Simulation summary

compound  space group  case  functional  result
SbBO3  -  freestanding sheet  BEEF-vdW  ionization potential 6.23 eV
PbSO3  P21/m  (010) surface, 5.3 Å film  r²SCAN  E_surf 0.35 J/m^2
SrPd2Al  P63/mmc  (10-10) surface plane, thickness t = 11.3 Å  GGA-PBEsol  E_surf 1.37 J/m^2
Sc4Zr5  I4/mmm  -  PET-OMAD-S (machine-learned potential)  average volume per atom 22.7 Å³ per atom